Relaxed structures from a DFT study of a C vacancy near the interface of SiO2 on 4H-SiC(11-20)

They can include metastable forms and reference structures, such as a clean host or a free molecule. Learned potentials proposed many of the starting structures, and made any amorphous part.

A periodic cell (C79H4O57Si106, charge +1, net moment 1 μB), relaxed in r2SCAN:
246
Lattice="10.6618 0 0 0 10.0772 0 0.455 0.5969 26.1351" pbc="T T T"
C 8.105 2.104 0.518
Si 2.815 0.146 0.609
C 2.84 2.068 0.566
C 6.423 9.512 0.636
Si 8.123 0.205 0.718
Si 4.578 5.183 0.712
C 4.563 7.071 0.662
C 10.059 7.212 0.74
Si 6.352 7.616 0.662
C 1.097 9.503 0.748
Si 1.032 2.623 0.758
Si 6.334 2.718 0.763
C 0.941 4.52 0.763
C 6.343 4.589 0.807
Si 9.929 5.342 0.77
Si 1.185 7.659 0.875
Si 9.03 2.72 2.124
Si 5.457 0.139 2.168
Si 0.136 0.163 2.213
Si 3.708 2.658 2.171
C 3.694 4.541 2.23
C 7.281 7.098 2.219
Si 3.728 7.704 2.244
Si 9.056 7.761 2.228
C 3.684 9.607 2.188
C 9.025 9.648 2.228
C 0.131 2.046 2.252
C 5.471 2.027 2.253
C 9.036 4.61 2.256
Si 1.921 5.152 2.27
Si 7.258 5.214 2.296
C 1.993 7.021 2.358
Si 2.81 0.156 3.735
C 2.804 2.048 3.729
C 8.145 2.077 3.713
C 6.368 9.604 3.727
Si 8.138 0.184 3.753
Si 1.023 2.669 3.778
Si 6.363 2.672 3.772
C 1.026 4.55 3.801
C 6.36 4.561 3.804
Si 4.588 5.187 3.767
Si 9.92 5.202 3.79
C 4.622 7.087 3.768
C 9.925 7.103 3.778
Si 1.045 7.708 3.803
Si 6.389 7.721 3.758
C 1.038 9.597 3.754
Si 0.144 0.156 5.292
Si 5.476 0.155 5.277
C 0.14 2.046 5.312
C 5.476 2.047 5.309
Si 3.698 2.67 5.275
Si 9.029 2.681 5.278
C 3.699 4.56 5.304
C 9.029 4.567 5.32
Si 1.925 5.19 5.314
Si 7.254 5.196 5.322
C 1.932 7.085 5.325
C 7.263 7.092 5.308
Si 3.709 7.711 5.292
Si 9.032 7.722 5.306
C 3.701 9.6 5.283
C 9.025 9.612 5.297
Si 8.141 0.161 6.831
C 2.811 2.047 6.822
C 8.14 2.054 6.832
Si 1.032 2.672 6.839
Si 6.364 2.674 6.841
C 1.034 4.558 6.847
Si 4.592 5.191 6.834
Si 9.922 5.196 6.844
C 4.594 7.085 6.831
C 9.921 7.093 6.848
Si 1.037 7.714 6.834
Si 6.367 7.713 6.835
C 1.034 9.602 6.838
C 6.365 9.601 6.828
Si 2.812 10.23 6.819
C 6.366 4.563 6.859
C 5.48 2.049 8.389
C 10.804 2.049 8.385
Si 3.7 2.669 8.355
Si 9.031 2.677 8.371
C 3.704 4.558 8.376
C 9.034 4.563 8.382
Si 1.926 5.19 8.367
Si 7.261 5.194 8.383
C 1.921 7.087 8.358
C 7.255 7.089 8.383
Si 3.702 7.705 8.355
Si 9.022 7.716 8.375
C 3.704 9.594 8.367
C 9.029 9.605 8.379
Si 5.482 10.231 8.365
Si 10.803 10.237 8.369
C 2.808 2.035 9.892
C 8.149 2.053 9.93
Si 1.031 2.669 9.916
Si 6.374 2.675 9.922
C 1.036 4.552 9.902
C 6.385 4.562 9.934
Si 4.608 5.18 9.904
Si 9.923 5.195 9.906
C 4.61 7.074 9.888
C 9.893 7.092 9.925
Si 1.008 7.714 9.862
Si 6.376 7.711 9.919
C 1.027 9.605 9.918
C 6.375 9.601 9.916
Si 2.807 10.223 9.888
Si 8.153 10.235 9.918
C 1.916 7.079 11.324
Si 3.707 2.658 11.406
C 3.717 4.529 11.437
Si 1.949 5.185 11.403
Si 3.677 7.671 11.376
C 3.713 9.571 11.437
Si 5.481 10.239 11.432
C 5.481 2.053 11.474
C 10.804 2.058 11.494
Si 9.031 2.686 11.465
C 9.059 4.579 11.461
Si 7.269 5.2 11.471
C 7.215 7.098 11.516
Si 9.05 7.723 11.493
C 9.039 9.61 11.48
Si 10.822 10.238 11.469
C 2.792 1.993 12.908
Si 1.218 7.722 12.909
Si 2.826 10.225 12.915
C 8.12 2.057 13.028
Si 1.063 2.716 13.01
Si 6.363 2.693 13.026
C 1.136 4.599 12.99
C 6.401 4.582 13.034
Si 4.596 5.116 12.998
Si 10 5.232 12.964
C 4.321 6.984 12.998
C 10.041 7.117 13.034
Si 6.236 7.727 13.045
C 1.1 9.595 13.041
C 6.328 9.62 12.988
Si 8.137 10.23 13.012
C 2.827 7.074 13.919
O 3.851 9.638 14.344
Si 3.599 2.548 14.443
Si 2.183 5.334 14.42
C 5.386 2.019 14.545
C 10.787 2.086 14.538
Si 9.037 2.777 14.464
C 9.092 4.663 14.495
Si 7.311 5.324 14.525
C 7.237 7.195 14.534
Si 9.042 7.732 14.533
C 9.078 9.582 14.502
Si 5.519 10.257 14.511
Si 10.796 10.261 14.53
C 3.789 4.4 14.579
Si 3.413 8.133 15.261
H 8.596 9.969 15.41
H 2.938 1.977 15.635
O 1.099 5.492 15.623
O 6.166 9.538 15.81
O 0.497 2.585 15.891
O 5.545 2.651 15.86
O 6.432 5.024 15.877
Si 10.141 5.445 15.874
O 9.661 7.007 15.889
O 4.742 7.485 15.949
O 0.777 9.764 15.935
O 8.608 2.414 16.023
Si 5.021 4.232 15.997
Si 6.336 7.89 16.029
Si 1.925 8.993 16.784
Si 9.89 2.899 16.934
O 9.891 4.522 17.193
O 4.326 4.566 17.399
O 7.031 7.564 17.444
O 1.328 7.678 17.579
O 9.919 2.15 18.334
Si 4.472 4.287 18.985
Si 7.158 8.157 18.968
O 8.563 8.974 19.031
O 5.769 8.982 19.131
Si 1.58 7.803 19.185
O 3.987 2.794 19.278
O 3.189 8.019 19.316
O 6.023 4.431 19.381
O 0.595 9.024 19.593
O 3.702 10.417 19.666
O 3.58 5.313 19.828
Si 9.358 2.216 19.857
O 7.802 2.605 19.882
Si 4.348 8.986 19.904
O 1.263 6.492 20.069
Si 9.748 9.31 20.11
O 7.225 7.112 20.184
Si 3.284 1.744 20.262
O 1.691 1.987 20.26
O 9.589 0.774 20.505
Si 6.876 3.728 20.567
O 10.177 3.267 20.761
Si 2.414 5.675 20.886
O 7.754 4.858 21.294
Si 0.981 2.95 21.352
O 4.591 8.611 21.449
O 1.766 4.349 21.503
O 9.602 8.467 21.453
Si 7.19 6.33 21.605
O 5.891 3.138 21.676
O 3.704 1.83 21.813
O 3.046 6.556 22.085
O 5.663 6.308 22.151
Si 4.433 7.325 22.42
Si 5.018 2.216 22.653
O 0.986 2.229 22.809
O 8.104 6.944 22.785
Si 8.925 8.33 22.897
O 5.849 0.9 23.022
O 7.901 9.521 23.217
O 8.052 2.004 23.927
O 4.465 7.858 23.935
Si 7.143 0.656 23.958
O 4.588 2.981 23.996
O 10.04 3.738 24.048
O 10.115 8.258 23.99
Si 0.853 3.088 24.174
O 2.223 3.974 24.335
O 7.594 4.544 24.43
Si 8.637 3.279 24.739
Si 3.652 3.666 25.106
Si 3.979 8.335 25.387
Si 10.307 8.972 25.418
O 6.453 10.494 25.427
O 4.306 5.102 25.53
Si 7.776 5.782 25.495
O 7.459 7.409 25.468
O 0.98 9.937 25.521
O 3.878 9.973 25.471
O 9.158 10.11 25.535
O 0.756 2.423 25.649
H 6.012 2.883 25.738
O 9.386 5.64 25.668
O 2.487 7.727 25.694
H 1.921 5.513 26.026

A periodic cell (C79H4O57Si106, charge -1, net moment 1 μB), relaxed in r2SCAN:
246
Lattice="10.6618 0 0 0 10.0772 0 0.455 0.5969 26.1351" pbc="T T T"
C 8.097 2.116 0.523
Si 2.797 0.15 0.606
C 2.822 2.079 0.574
C 6.404 9.521 0.601
Si 8.104 0.214 0.707
Si 1.013 2.631 0.746
Si 4.562 5.198 0.736
C 4.537 7.081 0.662
C 10.033 7.225 0.736
Si 6.327 7.626 0.66
Si 6.323 2.724 0.773
C 0.919 4.53 0.774
C 6.325 4.597 0.818
Si 9.907 5.354 0.785
C 1.074 9.515 0.75
Si 1.16 7.67 0.883
Si 9.008 2.73 2.135
Si 0.11 0.172 2.219
Si 5.431 0.151 2.158
C 0.108 2.056 2.246
Si 3.683 2.668 2.184
C 3.669 4.553 2.248
C 7.25 7.11 2.224
Si 9.028 7.773 2.233
C 3.657 9.618 2.193
C 8.995 9.66 2.228
C 5.448 2.039 2.261
C 9.011 4.622 2.27
Si 1.894 5.162 2.288
Si 7.233 5.225 2.312
Si 3.701 7.715 2.251
C 1.963 7.034 2.37
Si 2.78 0.167 3.75
C 2.776 2.059 3.739
C 8.116 2.089 3.721
C 6.335 9.616 3.727
Si 8.107 0.195 3.762
Si 0.993 2.679 3.789
Si 6.332 2.682 3.789
C 0.996 4.561 3.817
C 6.33 4.573 3.818
Si 4.556 5.199 3.792
Si 9.889 5.213 3.811
C 4.588 7.1 3.781
C 9.892 7.116 3.787
Si 1.014 7.719 3.824
Si 6.357 7.732 3.771
C 1.005 9.61 3.763
Si 0.108 0.168 5.312
Si 5.44 0.165 5.294
C 0.106 2.059 5.321
C 5.441 2.059 5.32
Si 3.661 2.681 5.3
Si 8.993 2.692 5.299
C 3.664 4.572 5.325
C 8.995 4.58 5.336
Si 1.889 5.202 5.344
Si 7.218 5.207 5.346
C 7.225 7.104 5.319
Si 3.674 7.723 5.32
Si 8.997 7.733 5.325
C 3.663 9.612 5.299
C 8.987 9.625 5.307
C 1.894 7.098 5.35
C 2.769 2.06 6.84
C 8.1 2.066 6.844
C 6.32 9.614 6.845
Si 2.77 0.164 6.852
Si 8.098 0.171 6.856
Si 0.991 2.685 6.866
Si 6.321 2.684 6.868
C 0.996 4.574 6.873
C 6.327 4.574 6.876
Si 4.551 5.203 6.869
Si 9.882 5.209 6.873
C 4.552 7.099 6.858
C 9.881 7.106 6.864
Si 0.998 7.727 6.875
Si 6.328 7.725 6.861
C 0.989 9.615 6.854
C 5.43 2.059 8.404
C 10.759 2.065 8.404
Si 3.651 2.68 8.393
Si 8.983 2.688 8.4
C 3.662 4.57 8.401
C 8.993 4.577 8.403
Si 1.886 5.206 8.412
Si 7.216 5.204 8.415
C 1.88 7.103 8.402
C 7.211 7.101 8.399
Si 3.658 7.72 8.403
Si 8.985 7.729 8.405
C 3.648 9.609 8.398
C 8.976 9.619 8.399
Si 5.425 10.24 8.401
Si 10.756 10.249 8.401
C 2.756 2.051 9.919
C 8.088 2.064 9.94
C 1.002 4.578 9.944
Si 4.556 5.194 9.949
Si 9.886 5.209 9.941
C 4.544 7.089 9.933
C 9.872 7.107 9.941
Si 0.986 7.735 9.939
Si 6.316 7.719 9.944
C 0.968 9.624 9.94
C 6.302 9.61 9.944
Si 8.076 10.246 9.95
Si 0.982 2.69 9.955
Si 6.311 2.679 9.96
C 6.333 4.568 9.951
Si 2.754 10.233 9.954
C 1.884 7.106 11.449
C 5.416 2.049 11.496
C 10.741 2.095 11.507
Si 3.639 2.655 11.466
Si 8.968 2.692 11.489
C 3.676 4.546 11.477
C 9.012 4.58 11.474
Si 1.913 5.217 11.477
Si 7.228 5.196 11.495
C 7.205 7.096 11.478
Si 3.66 7.704 11.487
Si 8.973 7.741 11.48
C 3.633 9.589 11.499
C 8.944 9.63 11.494
Si 5.402 10.231 11.505
Si 10.728 10.266 11.487
C 2.706 1.993 12.939
C 8.052 2.051 13.036
Si 1.012 2.754 13.049
C 6.37 4.545 13.049
Si 4.593 5.139 13.028
Si 9.943 5.251 12.985
C 4.556 7.025 12.99
C 9.86 7.124 13.011
Si 6.299 7.729 13.015
Si 0.954 7.757 12.964
C 0.928 9.628 13.001
Si 6.282 2.643 13.077
C 1.098 4.671 13.057
C 6.239 9.612 13.059
Si 2.704 10.158 13.071
Si 8.044 10.228 13.075
C 10.7 2.114 14.532
Si 3.514 2.574 14.471
Si 8.966 2.781 14.457
C 9.054 4.659 14.502
Si 7.288 5.304 14.526
C 7.218 7.163 14.544
Si 10.743 10.288 14.546
C 5.279 1.952 14.585
C 3.759 4.445 14.596
Si 2.144 5.481 14.567
Si 3.652 7.493 14.58
Si 8.976 7.736 14.571
C 3.461 9.378 14.642
C 9.023 9.586 14.563
Si 5.248 10.116 14.663
H 8.507 9.954 15.46
H 2.817 2.107 15.677
O 1.041 5.401 15.762
O 4.725 7.181 15.836
O 0.386 2.614 15.889
O 5.479 2.625 15.872
O 6.463 4.947 15.888
Si 10.078 5.423 15.907
O 9.649 6.999 15.9
O 6.108 9.417 15.875
O 0.912 9.884 15.853
O 8.502 2.411 16.003
Si 5.014 4.216 15.994
Si 6.24 7.783 16.032
Si 2.449 9.552 16.371
Si 9.775 2.899 16.918
O 2.091 8.043 17.101
O 9.743 4.513 17.22
O 3.164 0.416 17.358
O 4.396 4.541 17.439
O 6.919 7.497 17.483
O 9.801 2.115 18.291
Si 1.994 7.906 18.715
Si 7.216 8.175 18.939
O 8.716 8.813 18.949
Si 4.669 4.153 18.972
O 4.286 2.621 19.237
O 3.541 8.03 19.236
O 5.998 9.227 19.193
O 6.231 4.312 19.341
O 0.763 8.861 19.267
O 1.636 6.478 19.469
Si 9.415 2.094 19.853
O 3.813 5.091 19.943
Si 4.562 9.054 19.933
Si 9.981 9.17 19.929
O 7.859 2.419 20.11
O 3.684 10.352 20.107
O 1.829 2.214 20.163
O 7.174 7.127 20.169
Si 3.383 1.802 20.268
O 9.836 0.64 20.361
Si 7.01 3.689 20.619
Si 2.521 5.754 20.63
O 10.198 3.215 20.697
Si 1.04 3.117 21.245
O 1.624 4.614 21.348
O 7.866 4.893 21.267
O 9.812 8.426 21.362
O 4.898 8.548 21.439
Si 7.216 6.337 21.578
O 3.725 2.127 21.827
O 6.01 3.256 21.791
O 3.084 6.678 21.855
O 5.719 6.231 22.223
Si 4.497 7.3 22.36
Si 5.065 2.317 22.672
O 1.056 2.401 22.718
O 8.147 7.03 22.708
Si 9.022 8.384 22.764
O 5.861 0.95 22.986
O 8.007 9.606 23.087
Si 7.172 0.662 23.891
O 8.064 2.023 23.935
O 4.39 7.817 23.901
O 10.136 8.301 23.95
O 10.038 3.772 24.046
O 4.634 2.991 24.07
Si 0.874 3.161 24.126
O 2.246 4.04 24.333
O 7.587 4.56 24.435
Si 8.641 3.301 24.74
Si 3.654 3.689 25.122
Si 3.952 8.322 25.359
Si 10.293 8.98 25.396
O 6.468 10.448 25.359
Si 7.755 5.793 25.504
O 7.434 7.416 25.466
O 0.962 9.951 25.524
O 3.86 9.966 25.471
O 9.144 10.115 25.527
O 0.778 2.456 25.595
O 4.295 5.125 25.556
O 9.365 5.651 25.684
O 2.458 7.732 25.704
H 6.013 2.867 25.751
H 1.899 5.531 26.042

A periodic cell (C79H4O57Si106), relaxed in r2SCAN:
246
Lattice="10.6618 0 0 0 10.0772 0 0.455 0.5969 26.1351" pbc="T T T"
C 8.102 2.102 0.52
Si 2.815 0.14 0.602
C 2.842 2.065 0.562
C 6.419 9.512 0.64
Si 8.119 0.205 0.721
Si 4.577 5.185 0.719
C 4.561 7.07 0.669
C 10.056 7.21 0.74
Si 6.349 7.615 0.666
C 1.094 9.501 0.743
Si 1.032 2.62 0.751
Si 6.333 2.717 0.765
C 0.939 4.517 0.76
C 6.341 4.588 0.807
Si 9.926 5.34 0.769
Si 1.182 7.656 0.874
Si 9.029 2.718 2.123
Si 5.455 0.138 2.171
Si 0.134 0.161 2.21
C 0.13 2.044 2.248
Si 3.706 2.655 2.17
C 3.692 4.539 2.234
C 7.28 7.097 2.22
Si 3.726 7.703 2.245
Si 9.054 7.76 2.229
C 3.681 9.606 2.186
C 9.023 9.647 2.228
C 5.469 2.026 2.255
C 9.034 4.608 2.255
Si 1.919 5.15 2.269
Si 7.257 5.213 2.297
C 1.99 7.02 2.357
Si 2.808 0.155 3.734
C 2.802 2.047 3.726
C 8.143 2.076 3.711
C 1.036 9.596 3.75
C 6.367 9.603 3.728
Si 8.137 0.183 3.754
Si 1.021 2.668 3.777
Si 6.361 2.671 3.773
C 1.024 4.549 3.799
C 6.358 4.56 3.803
Si 4.587 5.186 3.77
Si 9.918 5.2 3.791
C 4.621 7.086 3.767
C 9.923 7.102 3.777
Si 1.043 7.707 3.804
Si 6.388 7.72 3.76
Si 0.143 0.155 5.292
Si 5.475 0.154 5.279
C 0.138 2.045 5.308
C 5.475 2.047 5.307
Si 3.696 2.67 5.276
Si 9.027 2.68 5.279
C 3.697 4.559 5.304
C 9.028 4.567 5.318
Si 1.923 5.19 5.314
Si 7.253 5.195 5.324
C 1.931 7.085 5.323
C 7.262 7.091 5.306
Si 3.708 7.71 5.294
Si 9.032 7.721 5.308
C 3.699 9.599 5.279
C 9.024 9.612 5.295
Si 8.139 0.16 6.833
C 2.809 2.047 6.818
C 8.139 2.054 6.829
Si 1.03 2.672 6.839
Si 6.363 2.674 6.843
C 1.033 4.558 6.844
Si 4.591 5.191 6.837
Si 9.921 5.196 6.846
C 4.593 7.085 6.827
C 9.921 7.093 6.846
Si 1.036 7.714 6.836
Si 6.366 7.713 6.838
C 1.033 9.602 6.833
C 6.364 9.601 6.825
Si 2.811 10.23 6.819
C 6.365 4.563 6.857
C 5.478 2.049 8.385
C 10.802 2.049 8.38
Si 3.698 2.67 8.357
Si 9.03 2.677 8.373
C 3.704 4.559 8.372
C 9.033 4.564 8.379
Si 1.925 5.191 8.369
Si 7.26 5.195 8.386
C 1.921 7.087 8.354
C 7.255 7.09 8.38
Si 3.702 7.706 8.356
Si 9.022 7.717 8.379
C 3.703 9.594 8.36
C 9.027 9.606 8.376
Si 5.481 10.23 8.367
Si 10.802 10.237 8.37
C 2.806 2.036 9.885
C 8.147 2.054 9.925
Si 1.03 2.669 9.917
Si 6.372 2.676 9.924
C 1.036 4.554 9.898
C 6.385 4.563 9.93
Si 4.607 5.182 9.906
Si 9.923 5.197 9.909
C 4.61 7.076 9.881
C 9.893 7.094 9.923
Si 1.009 7.716 9.865
Si 6.376 7.711 9.922
C 1.025 9.607 9.91
C 6.375 9.602 9.909
Si 2.806 10.222 9.889
Si 8.153 10.235 9.921
C 1.916 7.08 11.32
Si 3.704 2.659 11.407
C 3.717 4.529 11.431
Si 1.949 5.189 11.405
Si 3.677 7.674 11.378
C 3.71 9.574 11.424
Si 5.477 10.238 11.431
C 5.48 2.053 11.467
C 10.802 2.06 11.484
Si 9.031 2.687 11.467
C 9.059 4.581 11.458
Si 7.269 5.202 11.474
C 7.215 7.099 11.513
Si 9.052 7.725 11.5
C 9.038 9.612 11.475
Si 10.826 10.237 11.473
C 2.79 1.997 12.897
Si 1.23 7.729 12.919
Si 2.835 10.221 12.926
C 8.117 2.058 13.022
Si 1.064 2.716 13.004
Si 6.36 2.692 13.026
C 1.135 4.601 12.984
C 6.401 4.582 13.03
Si 4.596 5.124 12.995
Si 10.003 5.236 12.967
C 4.326 6.987 12.989
C 10.042 7.121 13.036
Si 6.225 7.728 13.049
C 1.1 9.6 13.022
C 6.325 9.621 12.98
Si 8.131 10.229 13.014
C 2.838 7.086 13.92
O 3.841 9.665 14.295
Si 3.593 2.552 14.438
Si 2.189 5.35 14.415
C 5.381 2.019 14.536
C 10.787 2.084 14.521
Si 9.042 2.776 14.459
C 9.092 4.663 14.492
Si 7.312 5.328 14.524
C 7.232 7.196 14.532
Si 9.039 7.739 14.541
C 9.072 9.587 14.494
Si 5.481 10.249 14.5
Si 10.808 10.248 14.541
C 3.791 4.405 14.572
Si 3.324 8.126 15.358
H 8.594 9.976 15.403
H 2.931 1.986 15.63
O 1.099 5.494 15.613
O 5.549 2.653 15.848
O 6.135 9.53 15.796
O 0.506 2.595 15.868
O 6.438 5.018 15.876
Si 10.145 5.45 15.875
O 9.644 7.001 15.895
O 4.727 7.448 15.917
O 0.78 9.728 15.901
O 8.618 2.412 16.019
Si 5.022 4.232 15.988
Si 6.299 7.883 16.022
Si 9.909 2.895 16.92
Si 2.039 9.285 16.937
O 9.9 4.517 17.189
O 4.332 4.556 17.397
O 6.997 7.569 17.446
O 1.408 7.77 17.565
O 9.946 2.141 18.317
Si 4.476 4.25 18.975
Si 7.153 8.161 18.964
O 8.582 8.935 19.023
Si 1.625 7.833 19.15
O 4.057 2.728 19.24
O 5.79 9.025 19.153
O 6.021 4.439 19.389
O 3.238 7.975 19.42
O 0.619 9.011 19.661
Si 9.366 2.199 19.829
O 7.813 2.61 19.832
O 3.554 5.216 19.848
O 3.71 10.391 19.862
O 1.276 6.499 20.02
Si 4.385 8.968 19.96
Si 9.761 9.291 20.104
O 1.713 2.056 20.243
O 7.19 7.117 20.192
Si 3.298 1.769 20.276
O 9.573 0.759 20.485
Si 6.906 3.73 20.544
O 10.16 3.25 20.756
Si 2.392 5.684 20.867
Si 0.972 2.979 21.344
O 7.789 4.864 21.264
O 1.692 4.404 21.54
O 9.561 8.475 21.462
O 4.707 8.56 21.489
Si 7.186 6.315 21.599
O 5.97 3.124 21.688
O 3.689 1.984 21.83
O 3.055 6.55 22.07
O 5.669 6.228 22.178
Si 4.457 7.275 22.427
Si 5.032 2.264 22.655
O 0.979 2.234 22.796
O 8.081 6.938 22.795
Si 8.893 8.329 22.899
O 5.807 0.914 23.04
O 7.863 9.513 23.239
O 8.034 1.997 23.933
Si 7.109 0.658 23.959
O 4.631 3.031 24.009
O 4.47 7.807 23.951
O 10.089 8.257 23.993
O 10.035 3.73 24.053
Si 0.853 3.083 24.163
O 2.227 3.965 24.333
O 7.592 4.54 24.433
Si 8.63 3.272 24.738
Si 3.656 3.674 25.106
Si 3.977 8.317 25.385
Si 10.299 8.969 25.416
O 6.438 10.501 25.438
O 4.291 5.115 25.544
Si 7.773 5.781 25.493
O 7.455 7.408 25.472
O 0.978 9.929 25.516
O 3.872 9.957 25.466
O 9.157 10.112 25.54
O 0.759 2.418 25.642
H 6.012 2.884 25.742
O 9.383 5.641 25.667
O 2.482 7.718 25.697
H 1.918 5.513 26.025

A periodic cell (C79H4O57Si106, charge -3, net moment 1 μB), relaxed in r2SCAN:
246
Lattice="10.6618 0 0 0 10.0772 0 0.455 0.5969 26.1351" pbc="T T T"
C 8.103 2.106 0.516
Si 2.803 0.146 0.629
C 2.831 2.071 0.576
C 6.402 9.526 0.602
Si 8.111 0.2 0.719
Si 4.572 5.184 0.727
C 4.541 7.061 0.651
C 10.05 7.216 0.739
Si 6.321 7.637 0.68
C 1.085 9.507 0.74
Si 1.028 2.626 0.77
Si 6.325 2.712 0.777
C 0.932 4.522 0.77
C 6.336 4.586 0.817
Si 9.919 5.347 0.789
Si 1.179 7.661 0.889
Si 9.025 2.719 2.138
Si 5.442 0.098 2.158
Si 0.134 0.161 2.218
Si 3.701 2.654 2.189
C 3.683 4.54 2.237
C 7.271 7.098 2.211
Si 9.039 7.763 2.237
C 3.662 9.609 2.19
C 9.012 9.652 2.226
C 0.124 2.044 2.252
C 5.462 2.016 2.256
C 9.028 4.608 2.262
Si 1.912 5.158 2.287
Si 7.249 5.219 2.309
Si 3.749 7.72 2.255
C 1.987 7.026 2.365
Si 2.794 0.156 3.738
C 2.795 2.049 3.738
C 8.136 2.08 3.712
Si 6.362 7.739 3.741
C 6.357 9.62 3.735
Si 8.12 0.187 3.772
Si 1.014 2.668 3.791
Si 6.349 2.668 3.781
C 1.015 4.55 3.808
C 6.348 4.562 3.807
Si 4.574 5.192 3.786
Si 9.908 5.204 3.804
C 4.603 7.084 3.782
C 9.908 7.103 3.776
Si 1.032 7.71 3.823
C 1.02 9.596 3.757
Si 0.13 0.146 5.309
Si 5.469 0.16 5.291
C 0.127 2.043 5.314
C 5.461 2.053 5.311
Si 3.683 2.671 5.296
Si 9.015 2.682 5.291
C 3.686 4.559 5.314
C 9.015 4.569 5.323
Si 1.912 5.193 5.335
Si 7.238 5.203 5.334
C 1.916 7.086 5.337
C 7.242 7.099 5.299
Si 3.693 7.713 5.312
Si 9.016 7.724 5.315
C 3.685 9.604 5.288
C 9.011 9.612 5.298
Si 8.119 0.157 6.84
C 2.792 2.047 6.829
C 8.123 2.053 6.829
C 4.576 7.089 6.843
C 9.904 7.093 6.847
Si 6.35 7.715 6.847
C 1.017 9.604 6.845
C 6.344 9.602 6.834
Si 2.796 10.228 6.844
Si 1.015 2.672 6.859
Si 6.346 2.674 6.857
C 1.02 4.561 6.856
C 6.351 4.564 6.86
Si 4.575 5.195 6.857
Si 9.907 5.198 6.86
Si 1.021 7.717 6.863
C 5.456 2.045 8.388
C 10.785 2.05 8.39
Si 3.677 2.669 8.381
Si 9.011 2.675 8.386
C 3.688 4.559 8.383
C 9.019 4.563 8.382
Si 1.913 5.198 8.397
Si 7.243 5.195 8.399
C 1.906 7.091 8.382
C 7.239 7.088 8.379
Si 3.684 7.708 8.393
Si 9.014 7.715 8.392
C 3.677 9.597 8.38
C 9.007 9.605 8.377
Si 5.453 10.223 8.387
Si 10.789 10.233 8.395
C 2.787 2.037 9.899
C 8.116 2.049 9.919
Si 1.012 2.676 9.944
Si 6.341 2.668 9.943
C 1.031 4.562 9.918
C 6.36 4.556 9.928
Si 4.581 5.189 9.935
Si 9.919 5.197 9.92
C 4.572 7.08 9.916
C 9.905 7.091 9.915
Si 1.023 7.714 9.943
Si 6.343 7.706 9.927
C 1.005 9.606 9.925
C 6.337 9.599 9.919
Si 2.785 10.217 9.934
Si 8.114 10.229 9.925
Si 3.67 2.657 11.443
C 9.039 4.565 11.443
C 1.905 7.09 11.434
C 7.24 7.084 11.449
C 5.45 2.04 11.478
C 10.77 2.067 11.484
Si 9.01 2.68 11.462
C 3.705 4.537 11.452
Si 1.934 5.207 11.464
Si 7.261 5.191 11.467
Si 3.676 7.677 11.492
Si 9.022 7.718 11.467
C 3.671 9.573 11.465
C 8.995 9.609 11.451
Si 5.432 10.22 11.471
Si 10.778 10.239 11.482
C 2.74 1.993 12.903
C 8.098 2.037 13.006
Si 1.04 2.725 13.034
Si 6.333 2.652 13.05
C 6.406 4.543 13.015
C 1.103 4.601 13.009
Si 4.616 5.141 13.013
Si 9.981 5.229 12.951
C 4.568 7.017 12.993
C 9.903 7.101 12.981
Si 6.309 7.703 12.985
C 0.974 9.621 12.997
C 6.31 9.595 12.987
Si 2.753 10.176 13.018
Si 8.084 10.209 12.997
Si 1.077 7.692 13.109
Si 3.582 2.538 14.426
Si 9.009 2.747 14.441
C 3.8 4.382 14.546
C 9.085 4.622 14.474
Si 7.317 5.284 14.495
Si 2.184 5.502 14.461
C 7.248 7.139 14.507
Si 9.003 7.707 14.508
C 3.683 9.444 14.518
C 9.003 9.56 14.476
Si 10.725 10.225 14.52
C 5.367 1.947 14.564
C 10.744 2.054 14.552
Si 3.545 7.446 14.65
Si 5.416 10.128 14.569
H 8.496 9.926 15.377
H 2.878 2.069 15.626
O 1.074 5.372 15.687
Si 10.123 5.405 15.849
O 6.202 9.422 15.841
O 0.426 2.533 15.929
O 5.508 2.606 15.878
Si 5.026 4.207 15.934
O 6.491 4.917 15.861
O 9.656 6.971 15.861
O 4.782 7.184 15.854
O 0.62 9.603 15.913
O 3.12 9.751 15.859
O 8.533 2.394 16
Si 6.279 7.776 15.979
Si 1.912 8.55 15.97
Si 9.802 2.889 16.907
O 9.797 4.505 17.188
O 4.381 4.547 17.383
O 6.987 7.487 17.445
O 1.589 7.779 17.404
O 9.793 2.156 18.33
Si 4.557 4.284 18.941
Si 7.194 8.144 18.903
Si 1.725 7.865 18.974
O 8.635 8.907 18.99
O 5.88 9.076 19.155
O 4.081 2.798 19.302
O 3.321 8.029 19.276
O 6.109 4.405 19.367
O 0.68 9.012 19.483
O 3.707 10.43 19.655
O 3.694 5.3 19.833
Si 9.345 2.177 19.87
O 1.375 6.528 19.853
Si 4.431 9.029 19.863
Si 9.844 9.267 20.026
O 7.786 2.523 20.066
Si 3.325 1.764 20.245
O 1.739 2.055 20.236
O 7.225 7.122 20.159
O 9.662 0.726 20.465
Si 6.886 3.736 20.614
O 10.178 3.251 20.743
Si 2.457 5.737 20.764
Si 1.004 3.02 21.306
O 7.764 4.885 21.319
O 1.742 4.448 21.418
O 9.714 8.45 21.407
O 4.646 8.665 21.429
Si 7.194 6.367 21.582
O 5.84 3.253 21.727
O 3.728 1.815 21.809
O 3.048 6.627 21.991
O 5.673 6.354 22.154
Si 4.433 7.376 22.381
Si 5.024 2.234 22.656
O 8.121 7.003 22.741
O 1.022 2.317 22.776
Si 8.985 8.361 22.832
O 5.924 0.948 22.959
O 7.986 9.584 23.131
Si 7.205 0.684 23.915
O 8.106 2.039 23.904
O 4.414 7.879 23.909
O 4.564 2.928 24.025
O 10.128 8.27 23.974
O 10.055 3.78 24.053
Si 0.871 3.135 24.165
O 2.244 4.013 24.331
O 7.601 4.562 24.432
Si 8.654 3.308 24.756
Si 3.654 3.66 25.129
Si 3.962 8.335 25.387
Si 10.299 8.969 25.418
O 6.487 10.509 25.359
O 4.323 5.093 25.529
Si 7.761 5.794 25.515
O 7.434 7.41 25.467
O 0.966 9.938 25.505
O 3.872 9.974 25.476
O 9.145 10.107 25.524
O 0.773 2.443 25.626
H 6.017 2.891 25.737
O 9.375 5.648 25.683
O 2.467 7.73 25.693
H 1.915 5.52 26.038
